Calculated properties

According to r2SCAN, trigonal SiO2 in P3_121, trigonal (α-quartz, uniaxial compression along [2-1-10], all other stress components relaxed) has a distance between the Si-O neighbours that the load stretches most (at 20% compressive strain) of 1.654 Å.